Simulation summary

Co₃GeAs₂ (P6̄2m)
functional: r²SCAN
net magnetic moment: 0.00 μB per atom

Zn₂Hf₂N (P3̄m1)
functional: r²SCAN
density: 10.76 g/cm³
cohesive energy: 4.93 eV/atom
states at Fermi level: 0.233 per eV per atom

PdY₂ (Fd3̄m), (331) facet
functional: r²SCAN
surface energy: 1.12 J/m²

K2Zn2ThSe3S2 (Cmcm)
functional: r²SCAN
density: 4.44 g/cm³
energy above competing phases: 44 meV/atom
cohesive energy: 3.88 eV/atom

LaKCs₂H₆ (Fm3̄m)
functional: HSE06
formation energy: -0.27 eV per atom

Gd7AlV8O32 (Fmm2), (110) surface
functional: r²SCAN
surface energy: 1.33 J/m²

orthorhombic BiSbSe₃
functional: r2SCAN+D4
shear modulus: 14 GPa
Young's modulus: 36 GPa

Na₂Ge₃P₃ (C2/m)
functional: r²SCAN
volume: 22.6 Å³ per atom